According to r²SCAN, tin at the symmetric [-111] tilt boundary Σ7 (321) of bcc molybdenum (substitutional solute on the Mo site, 1.08 atoms nm⁻²) has a smallest distance between an tin atom and any molybdenum atom of 2.78 Å, a QTAIM (Bader) atomic charge of the Sn solute of -0.18 e and an additional expansion perpendicular to the boundary plane vs. the clean boundary of 0.04 Å.

At the r²SCAN level, an O atom (bonded to 1 In and 2 Ga; 3.74 Å from the defect) at an O vacancy holding two H (charge 0; as two H on metals; the missing O was bonded to 3 Ga; nearest metals Ga at 1.9 Å, Ga at 2.0 Å, Ga at 2.1 Å, Ga at 3.7 Å and Ga at 3.9 Å) in amorphous In-Ga oxide (In:Ga = 1:5) (remark: such values missed their lab check; a learned potential made the glass) shows an oxygen-17 quadrupolar coupling C_Q of 6.07 MHz and an electric-field-gradient (EFG) asymmetry η of 0.40.

According to ωB97M(2) with measured sublimation enthalpies, the reaction Ir(CH2CHCH2)(CO)3(g) + 3 (CH3)2NNH2(g) → Ir(s) + 3 CH3NCH2(g) + 3 HCN(g) + 3 CO(g) + 11/2 H2(g) (remark: the same calculation in ωB97M-V missed its lab check) has a reaction enthalpy at 298 K of 5.56 eV.

At the ωB97X-D3(BJ) level, the product complex of the gas-phase protolysis TaH3Cl2 + H2 → TaH4Cl + HCl (singlet) shows a H-Cl internuclear distance for the bond formed in going from reactants to products of 1.29 Å and a H-Cl Mayer bond order (bond formed by the reaction) of 0.94.

According to ωB97M-V/SMD//B3LYP-D4, the second transition state in the aqueous oxidation of the Si-C bond of Si(OH)F2-CH2SiH3 (a cluster model of SiC or SiCO) by peracetic acid (3 further explicit waters, etchant at 1 mol/L, multistep oxidation; at this point: Si-O forms and H transfer) has a Si-C Wiberg bond order (bond to the leaving group) of 0.74, an IAO-derived charge of the silicon center of 1.83 e, a leaving-carbon IAO charge of -1.12 e and a WBI of the forming Si–O bond of 0.13.

At the harmonic transition-state theory on optB88-vdW//rev-vdW-DF2 level, Si2Cl6* → SiCl2SiCl3* + Cl* on Co/Si-terminated CoSi(100) with 6.8 Cl/nm² preadsorbed (simulation cell of 1.17 nm² in the surface plane) (remark: the same calculation in rev-vdW-DF2 missed its lab check on clean surfaces' barriers; may be too fast, as any rise to the separated fragments isn't counted) shows a base-10 logarithm of the forward reaction rate constant in s⁻¹ at 200 °C of -15.1, a base-10 logarithm of the forward reaction rate constant in s⁻¹ at 300 °C of -10.6, a base-10 logarithm of the forward reaction rate constant in s⁻¹ at 400 °C of -7.4 and a log10(reaction probability per collision from the gas) at 300 °C, site blocking by the layer ignored of -22.1.

At the r²SCAN level, an added Zr atom in a-W50Si20N30 (seeded in the largest open-volume sites and relaxed, site-averaged) (remark: not checked against measurements; a learned potential made the glass; the glass settled further at some sites) shows a solution energy relative to bulk Zr of -1.21 eV.

According to r2SCAN on HSE06 geometries, the Mg_C–C_i center in carbon (Fd-3m, #227) (charge -1, spin 1/2, about Cs symmetry, nucleus: C with 4 C at 1.34 to 1.51 Å, part of the defect, 1.34 Å from the atom with the most spin) has an atomic spin population (Voronoi partitioning) of -0.003 electrons.

According to r2SCAN+rVV10, the band of the symmetric C-H stretch of CH3 bonded to C (6 modes per cell) at the reacting site after the step Si-H* + Hf(NEt2)4 → Si-Hf(NEt2)3* + HNEt2 on (2×1)-reconstructed Si(100) surface with each dimer atom capped by a single H (lateral cell size 1.2 nm²) (remark: the product may have lower forms) has a harmonic wavenumber of the lowest mode in the band of 3007 cm^-1, an ω_harm (highest mode of the band) of 3021 cm^-1, a harmonic vibrational frequency for an electric field normal to the surface of 3019 cm^-1 and a harmonic wavenumber for an electric field parallel to the surface of 3014 cm^-1.

According to RPBE//rev-vdW-DF2, the reaction cyclo[CH(CH3)CH2CH2CH2CH2]* → cyclo[C(CH3)CH2CH2CH2CH2]* + H* on Si-terminated HfSi(210) (axes b < c < a) has a TS energy vs. gas-phase reactant of 1.63 eV.

According to r²SCAN, Gd on Ta's site in ferroelectric LiTaO3 (R3c) has an unpaired electron count excluding 4f shells at charge +2 of 0.0, an unpaired electron count excluding 4f shells at charge -1 of 1 and an unpaired electron count excluding 4f shells at charge -2 of 0.0.

At the GGA-PBEsol level, the band of the umbrella of CH3 bonded to three Ru (one mode per cell) at the reacting site after the step AlMe2(OiPr) → AlMe(OiPr)* + Me* on Ru(0001) (clean) (lateral cell size 1.0 nm²) (remark: not checked against measurements; the product may have lower forms) shows a per-cell infrared absorption intensity for light polarized normal to the surface of 14 km/mol.

According to HSE06 ΔSCF on r2SCAN+rVV10 geometries, a surface Al atom (bonded to F and 3 N; 1.7 Å below the adsorbate-free surface's top heavy atom; one of 3 alike) beside intact adsorbed acetylacetone (enol) on AlN(0001), with three F for every four top Al atoms (coverage 1.00 per nm²) (remark: its lab check passed, but had no case like this; the slab has an unscreened polarization field; the slab's own field lowers the top's lines by roughly 0.55 eV against the substrate's; its calibration, in a metal, may not carry over; a bond of the surface opens) has an Al 2p3/2 core ionization energy (relative to the vacuum level of the surface with no adsorbate, calibrated using one experimental peak) of 79.67 eV.

At the RPBE//r2SCAN+rVV10 level, initially bare Au(111), after adsorbing 20.6 F per nm² (0.87 nm² cell) (remark: a rebuilt layer, which a real surface needn't reach; r2SCAN+rVV10 missed its lab check on level shifts) shows a work function Φ of 7.26 eV and a change in work function from the unmodified surface of 2.27 eV.

At the r2SCAN-D4//ωB97X-D3(BJ) level, gaseous MoCl5(NiPr2) (name: pentachloro(diisopropylamido)molybdenum) (remark: not checked against measurements; this method's vertical and adiabatic electronic energies are in an impossible order, so at least one is poor; the ion is at best metastable) shows an adiabatic IP (cation undergoes rearrangement) of 8.46 eV.

At the TASK level, a Ga vacancy with added H near the interface of amorphous SiO2 on β-Ga2O3(-201) (β-Ga2O3, d = 2.5 Å from interface 1) (remark: one site in one model; a metastable level in HSE06; includes a wider rearrangement of the stack; the same calculation in HSE06 missed its lab check) shows an ε(0/-1) − E_VBM(β-Ga2O3) of 1.31 eV.

At the r²SCAN level, an In atom (with a share of the trapped electrons; neighbours O at 2.16, 2.22, 2.26 and 2.28 Å; nearest metal In at 2.87 Å; 1.91 Å from the defect) at an O vacancy with one H 2.3 Å away (charge -1; as H on metal; the missing O was bonded to 3 In; the metals nearest to the vacant site are In at 1.5 Å, In at 1.9 Å, In at 2.3 Å, In at 3.1 Å and In at 3.5 Å) in a-InGaZnO (In:Ga:Zn = 10:1:1) (remark: such values missed their lab check, which had only other elements; a learned potential made the glass; it may ionize in a larger cell; metals trap two of the electrons, and in HSE06 such forms are almost never as stable as charge +1; the sign means little, as η is near 1) shows a quadrupole coupling constant C_Q of ¹¹⁵In of 320 MHz and an electric-field-gradient (EFG) asymmetry η of 0.89.

At the binary-encounter-Bethe (BEB) theory on Hartree-Fock orbitals with an ωB97M-V threshold level, gaseous S(NEtMe)2 (name: bis(ethylmethylamido)sulfur) (remark: not checked against measurements) shows an ionization rate constant Kiz for Maxwellian electrons at Te = 2 eV of 7.2e-16 m³/s, an ionization rate constant Kiz for Maxwellian electrons at Te = 3 eV of 5e-15 m³/s, an ionization rate constant Kiz for Maxwellian electrons at Te = 5 eV of 3.1e-14 m³/s and an ionization rate constant Kiz for Maxwellian electrons at Te = 10 eV of 1.6e-13 m³/s.

According to r2SCAN+rVV10, SiF4 on GaN(0001), top Ga atoms three-quarters OH-terminated and one-quarter H2O-terminated (associative (non-dissociative) adsorption at 0.95 nm⁻²) (remark: the slab has an unscreened polarization field; the surface is metastable, as it has a lower form; a bond of the surface opens) has a slab deformation energy of 2.68 eV, an energy cost of distorting the adsorbate from its free geometry to its adsorbed geometry of 3.87 eV, an interaction term of the adsorption energy, with adsorbate and surface in their deformed geometries of -7.61 eV, a nonlocal dispersion contribution to the adsorption energy of -0.28 eV, a change in vibrational zero-point energy (ZPE) due to adsorption of 0.02 eV and an ω_max of the adsorbate (harmonic) of 1070 cm^-1.

At the RPBE-D3//r2SCAN+rVV10 level, octafluorocyclobutane adsorbed on fluorinated bixbyite Y2O3(111), with 3.1 bridging F per nm² (coverage 0.52 per nm², intact) (remark: not checked against measurements) shows a ΔE_ads (negative means binding) of -0.28 eV.

At the harmonic transition-state theory on rev-vdW-DF2 level, the surface step CCCCC* → CCC* + C2* on aluminum/copper-terminated θ-CuAl2(101) (remark: this method missed its lab check on barriers; the surface itself rearranges) shows a base-10 logarithm of the forward reaction rate constant in s⁻¹ at 200 °C of -3.9, a base-10 logarithm of the forward reaction rate constant in s⁻¹ at 300 °C of -1.0, a base-10 logarithm of the forward reaction rate constant in s⁻¹ at 400 °C of 1.1 and a log10 of the reverse rate coefficient in s⁻¹ per surface site at 300 °C, for unit coverages of the reacting species of 1.5.

According to rev-vdW-DF2, conversion of surface-bound cyclo[CCH(O)CHCHCH] to cyclo[C(O)CCHCHCH] by O adatoms, with OH* as co-product, on Cu(111) (remark: this method missed its lab check) has an activation barrier with respect to the separately adsorbed reactants of 0.58 eV.

At the r2SCAN+rVV10 level, the point defect C_i in rock salt lead monoselenide (remark: the spin is unsure; a lower state may be missing) shows a number of singly occupied orbitals in the +4 charge state of 0.0, a number of singly occupied orbitals in the +2 charge state of 0.0, a number of singly occupied orbitals in the +1 charge state of 1, a number of singly occupied orbitals in the -1 charge state of 1, an on-site magnetic moment of C in the +1 charge state, integrated over the PAW sphere of 0.25 μB and an on-site magnetic moment of C in the -1 charge state, integrated over the PAW sphere of 0.20 μB.

According to HSE06 on r2SCAN geometries, an O atom (of a hydroxyl; neighbours Ga at 1.98 Å (which has 5 O), In at 2.29 Å (6 O); H at 0.966 Å; 0.97 Å from the defect) at interstitial H (charge -1; as a hydroxyl; nearest metals Ga at 2.4 Å, Ga at 2.4 Å, Ga at 2.5 Å, In at 2.6 Å and Ga at 2.8 Å) in a-InGaZnO (In:Ga:Zn = 1:4:1) (remark: such values missed their lab check; a learned potential made the glass; metals trap two of the electrons, and in HSE06 such forms are almost never as stable as charge +1; includes a lasting rearrangement of the glass) has an oxygen-17 quadrupolar coupling C_Q of -6.77 MHz and an electric-field-gradient (EFG) asymmetry η of 0.56.

According to r2SCAN with a full core hole, an O atom (of a hydroxyl; neighbours Ga at 1.93 Å (which has 4 O), In at 2.33 Å (6 O), In at 2.60 Å (6 O); H at 0.973 Å; 0.97 Å from the defect) at interstitial H (charge +1; as a hydroxyl; nearest metals Ga at 2.4 Å, Zn at 2.7 Å, In at 2.7 Å, Ga at 2.8 Å and In at 3.2 Å) in a-InGaZnO (In:Ga:Zn = 3:2:1) (spectrum broadened by 1 eV, photon energies calibrated using the experimental ZnO peak) (remark: not checked against measurements; a learned potential made the glass) has an O K-edge σ_abs at peak 1 of 4 of 1.48 Mb, a maximum cross-section σ_max of O K-edge absorption peak 2 of 4 of 1.21 Mb, a peak absorption cross section σ_peak at the oxygen K edge (3rd peak out of 4) of 0.34 Mb and a photoabsorption cross-section σ at O K-edge peak 4 of 4 of 0.38 Mb.

At the PBEsol on HSE06 geometries level, N on O's site next to Zn on In's site in bixbyite In2O3 (Ia-3) (charge +1, spin 1/2, on the In site with 6 O at a mean 2.19 Å, about C1 symmetry, nucleus: In with 5 O at 2.09 to 2.19 Å, 3.44 Å from the atom with the most spin) shows an e²Qq/h of ¹¹⁵In of 284 MHz and an atomic spin population (Voronoi partitioning) of 0.002 electrons.

According to r²SCAN, a Zn atom (bonded to 4 O; 3.26 Å from the defect) at interstitial H (charge +1; as a hydroxyl; nearest metals Zn at 2.4 Å, Zn at 2.6 Å, Zn at 2.6 Å, Zn at 2.8 Å and Zn at 2.9 Å) in amorphous ternary oxide containing indium and zinc in a mole ratio of 1 to 5 (remark: not checked against measurements; a learned potential made the glass; includes a lasting rearrangement of the glass; without the cell's charged background, about 0.2 eV higher per unit of positive charge; with the core hole its sign may differ) has an initial-state Zn 1s core-level shift (CLS) from the mean Zn binding energy in the defect-free film of 0.32 eV and an initial-state Zn 1s core-level shift (CLS) from the same atom's binding energy in the pristine structure of -0.11 eV.

According to ωB97M-V//ωB97X-D3(BJ), the gas-phase ligand exchange Rh(EtCp)(cod) + AlH3 → RhH(cod) + AlH2(EtCp) (cod: 1,5-cyclooctadiene) (remark: not checked against measurements; one step's saddle wasn't found in DFT) has an enthalpy of the singlet transition state for step 1 of 2 relative to the separated reactants at 298 K of 12.6 kJ/mol.

According to GGA-PBEsol, Ta_2 on TiN(111):NH, with NH in all sites of the next N layer (lowest-energy configuration found, surface reaction allowed) (remark: the same calculation in r2SCAN+rVV10 missed its lab check; it reacts with the surface, and a lower structure may well be missing; an idealized termination) has an energy per atom to break the cluster up completely into isolated adatoms on the surface of 0.27 eV and a formation energy per metal atom (reference: bulk metal) of -0.15 eV.

At the r²SCAN level, the point defect Au_i in cassiterite (tin(IV) oxide) (in the lowest-energy configuration along its migration path) (remark: not checked against measurements) shows a lowest eigenvalue of the elastic dipole tensor in charge state +1, with the Fermi level at the VBM (positive for lattice expansion) of 12.8 eV, a median eigenvalue of Pij for q = +1 and EF = Ev (positive = lattice expansion) of 18.2 eV and a highest elastic dipole principal value for the defect with charge +1, Fermi level at the top of the valence band (expansion positive) of 33.3 eV.

At the r2SCAN with semicore states level, a-InGaZnO (In:Ga:Zn = 2:3:1) (no defects) (remark: such values missed their lab check; a learned potential made the glass) shows a ¹⁷O C_Q magnitude averaged over sites and over 8 quenched models of 4.16 MHz, a smallest site-averaged ¹⁷O C_Q magnitude among 8 quenched models of 3.93 MHz, a ¹⁷O NMR quadrupolar coupling C_Q (mean absolute value, maximum over 8 melt-quench models) of 4.36 MHz, a 1σ scatter of the mean quadrupole coupling constant magnitude C_Q of ¹⁷O over 8 quenched samples of 0.15 MHz, a mean magnitude of the ⁶⁷Zn nuclear quadrupole coupling constant C_Q, averaged over 8 quenched samples of 22.3 MHz and a minimum mean magnitude of the ⁶⁷Zn nuclear quadrupole coupling constant C_Q over 8 quenched samples of 19.9 MHz.

According to GGA-PBEsol, the band of the Si-O stretch of OH bonded to Si (mixed with the bend of OH bonded to Si; motion of the slab's own bonds; the lower in wavenumber of 2 such; 3 modes per cell) at the reacting site before the step O-H* + Hf(MeCp)2Me(OMe) → O-Hf(MeCp)2Me* + MeOH on α-cristobalite SiO2(101) surface with 4.9 single silanol groups per nm² (lateral cell size 1.6 nm²) (remark: not checked against measurements; rough, from few k-points) has an IR intensity per cell summed over both in-plane directions of 430 km/mol.